Task: estimate the DFT (r2SCAN) result for the (11-20) face of BaAuZnIn (R3m, no. 160) (4.5 Å thick film) (remark: doubtful: the gap is so narrow that the bands may be crossed or inverted).
Answer: calculated lowest direct bandgap 0.249 eV

Experiment gives bulk Al2S3 (α, P61) a band gap of 4.1 eV (300 K).
Q: What does TM give for the (100) surface of Al2S3 (C2/m) (14.9 Å film)?
A: The calculated lowest direct bandgap is 1.918 eV.

Task: estimate the TASK result for the (11-20) surface of Li2Ba2SbBi (P-6m2) (7.4 Å film).
Answer: calculated lowest direct bandgap 1.517 eV

Task: estimate the HSEsol result for a (110) film of FrTlCl3 (about 8 Å thick, with I for the outermost Cl).
Answer: calculated lowest direct bandgap 1.216 eV

Q: What does hybrid DFT (HSE06) give for Cs2HOCl (P2_1/m, no. 11)?
A: The calculated lowest direct bandgap is 5.220 eV.

Q: What does hybrid DFT (HSE06) give for the (11-20) face of In3Al2PSb4 (R3m, no. 160) (8.8 Å thick film)?
A: The calculated lowest direct bandgap is 1.613 eV.

Q: What does DFT (r2SCAN) give for the (11-20) face of LiN3 (lithium azide) (R-3m, no. 166) (8.1 Å thick film)?
A: The calculated lowest direct bandgap is 3.949 eV.

Task: estimate the HISS result for the (110) face of NaPbIrH6 (F-43m, no. 216) (5.2 Å thick film).
Answer: calculated lowest direct bandgap 3.184 eV

Task: estimate the OFR2 result for Bi2SSe2 (R3m, no. 160).
Answer: calculated lowest direct bandgap 0.836 eV

Task: estimate the HISS result for the (100) surface of SrZnSb2 (I4/mmm) (8.7 Å film).
Answer: calculated lowest direct bandgap 0.326 eV

Task: estimate the hybrid DFT (HSE06) result for the (11-20) face of SrLaAsS (R3m, no. 160) (8.6 Å thick film).
Answer: calculated lowest direct bandgap 1.685 eV

Task: estimate the hybrid DFT (HSE06) result for Cd5S2Te3 (Imm2).
Answer: calculated lowest direct bandgap 1.172 eV

Q: What does r2SCAN+rVV10 give for the (110) face of Pb3Sn2SeTe4 (I4/mmm, no. 139) (6.3 Å thick film)?
A: The calculated lowest direct bandgap is 0.793 eV.

Task: estimate the HISS result for the (110) face of HgZnSSe (P222_1, no. 17) (16.3 Å thick film).
Answer: calculated lowest direct bandgap 2.112 eV

Task: estimate the HISS result for the (010) surface of RuAsSe (P21/c) (9.1 Å film).
Answer: calculated lowest direct bandgap 0.908 eV

Task: estimate the hybrid DFT (HSE06) result for the (010) face of CdSiPAs (Cc, no. 9) (4.1 Å thick film).
Answer: calculated lowest direct bandgap 1.800 eV

Task: estimate the DFT (r2SCAN) result for the (10-11) face of MgBe2P2 (P-3m1, no. 164) (14.0 Å thick film).
Answer: calculated lowest direct bandgap 2.077 eV

Q: What does DFT (r2SCAN) give for a sheet of Ag2WSe4 (I-42m) (2 layers)?
A: The calculated lowest direct bandgap is 1.501 eV.

Task: estimate the DFT (PBEsol) result for the (11-20) face of KAuCl2 (P6_3/mmc, no. 194) (9.9 Å thick film).
Answer: calculated lowest direct bandgap 3.504 eV

Q: What does rSCAN give for Pb5SSe4 (I4/m)?
A: The calculated lowest direct bandgap is 0.651 eV.

Task: estimate the HSEsol result for SrSbO2Cl (P21/m).
Answer: calculated lowest direct bandgap 4.622 eV

Q: What does HISS+SOC give for the (100) surface of RuSeTe (P21/c) (12.3 Å film)?
A: The calculated lowest direct bandgap is 1.925 eV.

Task: estimate the hybrid DFT (HSE06) result for CsKAgSb (Ama2, no. 40).
Answer: calculated lowest direct bandgap 1.840 eV

Q: What does DFT (r2SCAN) give for the (001) face of Sr3In2P4 (Pnnm, no. 58) (4.3 Å thick film)?
A: The calculated lowest direct bandgap is 1.244 eV.

Q: What does DFT (LDA) give for SrCa2Te3 (Immm, no. 71)?
A: The calculated lowest direct bandgap is 2.069 eV.

Task: estimate the hybrid DFT (HSE06) result for the (110) surface of ZrRhAs (F-43m) (10.7 Å film).
Answer: calculated lowest direct bandgap 0.467 eV

Q: What does hybrid DFT (HSE06) give for the (11-20) face of CdSnS2 (P6_3mc, no. 186) (6.0 Å thick film)?
A: The calculated lowest direct bandgap is 2.521 eV.

Task: estimate the HISS result for the (010) face of Y2LuScO6 (P2_1/c, no. 14) (5.5 Å thick film).
Answer: calculated lowest direct bandgap 5.207 eV

Task: estimate the DFT (r2SCAN) result for the (100) face of Pb2CdS3 (Immm, no. 71) (8.0 Å thick film).
Answer: calculated lowest direct bandgap 2.062 eV

Task: estimate the hybrid DFT (HSE06) result for Fr2TlAlF6 (Fm-3m).
Answer: calculated lowest direct bandgap 6.925 eV

Task: estimate the HSEsol result for Ca2AlGeAs (P2_1/m, no. 11).
Answer: calculated lowest direct bandgap 0.382 eV

Q: What does HISS+SOC give for the (11-20) face of B4PAs2Sb (R3m, no. 160) (6.8 Å thick film)?
A: The calculated lowest direct bandgap is 1.764 eV.